DFT results

Within PET-OMat-S (machine-learned potential), Al1 As1 Ga1 Sb1 [R3m, #160] is found to have a softest optical mode frequency at q = 0 (negative if unstable) of 51.19 cm⁻¹. Ge1 Si5 Sn2 [Cm, #8] was studied in MACE-MPA-0 (machine-learned potential), where its softest optical mode frequency at q = 0 (negative if unstable) equals 63.15 cm⁻¹. ZrPdSn [F-43m] was studied in MACE-MPA-0 (machine-learned potential), where its softest optical mode frequency at q = 0 (negative if unstable) equals 165.0 cm⁻¹. Within GGA-PBE, ZnTiIr2 [Fm-3m] (-1.6% biaxial strain in the (111) plane) is found to have a softest optical mode frequency at q = 0 (negative if unstable) of 162.2 cm⁻¹. Na3As-type rubidium arsenide [P6_3/mmc, #194] (+2% biaxial strain in the (0001) plane, other dimensions held) was studied in MACE-MPA-0 (machine-learned potential), where its softest optical mode frequency at q = 0 (negative if unstable) equals 34.00 cm⁻¹. A sheet of CuAlI4 was studied in GGA-PBE, where its softest optical mode frequency at q = 0 (negative if unstable) equals -35.00 cm⁻¹. Within PET-OMat-S (machine-learned potential), Al2 As4 Ga3 Sb1 [R3m, #160] is found to have a softest optical mode frequency at q = 0 (negative if unstable) of 39.53 cm⁻¹. rock-salt LiCl [Fm-3m] (+2% biaxial strain in the (110) plane, other dimensions held) was studied in LDA, where its softest optical mode frequency at q = 0 (negative if unstable) equals 184.0 cm⁻¹.